DFT results

At the B1WC level, monoclinic Ag2Ga2Te3S (C2) (remark: doubtful: it includes the strain energy of another functional's geometry) shows an E_mix (ref. AgGaS2 and AgGaTe2, both I-42d) of 20.87 meV per atom.